Simulation summary

crystal	symmetry	functional	result
RbScSnTe3	P21/m	r2SCAN+rVV10	average QTAIM atomic volume of Rb 29.8 Å^3; average QTAIM atomic volume of Sc 12.0 Å^3; average QTAIM atomic volume of Sn 26.9 Å^3; average QTAIM atomic volume of Te 46.9 Å^3
Ba8Pd3Au2	Cmmm, #65	DFT (r2SCAN)	average QTAIM atomic volume of Ba 33.2 Å^3; average QTAIM atomic volume of Pd 39.3 Å^3; average QTAIM atomic volume of Au 49.3 Å^3
KPbGaTe3	Cmcm, #63	r2SCAN+rVV10	average QTAIM atomic volume of K 23.0 Å^3; average QTAIM atomic volume of Pb 26.4 Å^3; average QTAIM atomic volume of Ga 18.1 Å^3; average QTAIM atomic volume of Te 46.7 Å^3
Pd6PtGa2	Fmmm, #69	DFT (r2SCAN)	average QTAIM atomic volume of Pd 15.7 Å^3; average QTAIM atomic volume of Pt 16.9 Å^3; average QTAIM atomic volume of Ga 11.1 Å^3
BaCu2P2S6	P-1, #2	DFT (r2SCAN)	average QTAIM atomic volume of Ba 29.0 Å^3; average QTAIM atomic volume of Cu 14.3 Å^3; average QTAIM atomic volume of P 11.6 Å^3; average QTAIM atomic volume of S 28.4 Å^3
In2Sn5	Immm	DFT (r2SCAN)	average QTAIM atomic volume of In 26.5 Å^3; average QTAIM atomic volume of Sn 28.1 Å^3
HfZr2Ni4P4	Pm, #6	DFT (r2SCAN)	average QTAIM atomic volume of Hf 12.9 Å^3; average QTAIM atomic volume of Zr 12.8 Å^3; average QTAIM atomic volume of Ni 12.2 Å^3; average QTAIM atomic volume of P 18.4 Å^3
Ga2AsSe4	P4/nnc, #126	r2SCAN+rVV10	average QTAIM atomic volume of Ga 13.5 Å^3; average QTAIM atomic volume of As 22.5 Å^3; average QTAIM atomic volume of Se 30.7 Å^3
TiTa5Nb4	P4/mmm, #123	DFT (r2SCAN)	average QTAIM atomic volume of Ti 11.9 Å^3; average QTAIM atomic volume of Ta 19.7 Å^3; average QTAIM atomic volume of Nb 17.3 Å^3
C18H24F12N8NiP2	P-1, #2	r2SCAN+rVV10	average QTAIM atomic volume of Ni 14.1 Å^3; average QTAIM atomic volume of C 9.5 Å^3; average QTAIM atomic volume of P 2.2 Å^3; average QTAIM atomic volume of N 11.0 Å^3; average QTAIM atomic volume of H 5.8 Å^3; average QTAIM atomic volume of F 15.0 Å^3
Zr4Ru3Rh	Pmmm, #47	DFT (r2SCAN)	average QTAIM atomic volume of Zr 13.2 Å^3; average QTAIM atomic volume of Ru 21.7 Å^3; average QTAIM atomic volume of Rh 21.5 Å^3
TaCrRh6	P4/mmm, #123	DFT (r2SCAN)	average QTAIM atomic volume of Ta 11.9 Å^3; average QTAIM atomic volume of Cr 9.8 Å^3; average QTAIM atomic volume of Rh 15.1 Å^3
C16H11BrO	Pc, #7	r2SCAN+rVV10	average QTAIM atomic volume of C 10.3 Å^3; average QTAIM atomic volume of H 6.5 Å^3; average QTAIM atomic volume of O 18.1 Å^3; average QTAIM atomic volume of Br 36.4 Å^3
Mg2Rh3Ir3B4	Pm, #6	DFT (r2SCAN)	average QTAIM atomic volume of Mg 6.0 Å^3; average QTAIM atomic volume of Rh 17.4 Å^3; average QTAIM atomic volume of Ir 19.6 Å^3; average QTAIM atomic volume of B 6.9 Å^3
Cu10Mn2Sb4S13	I-42m, #121	DFT (r2SCAN)	average QTAIM atomic volume of Cu 14.0 Å^3; average QTAIM atomic volume of Mn 14.1 Å^3; average QTAIM atomic volume of Sb 24.1 Å^3; average QTAIM atomic volume of S 22.8 Å^3
ScHfN2	R-3m, #166	DFT (r2SCAN)	average QTAIM atomic volume of Sc 8.9 Å^3; average QTAIM atomic volume of Hf 10.8 Å^3; average QTAIM atomic volume of N 13.1 Å^3